Simulation summary

Calculations on neutral interstitial boron in Sc4CN in C2/m, monoclinic (36-site supercell) with LDA yield an average DOS within approximately ±0.4 eV of the Fermi level of 0.726 states/eV per atom.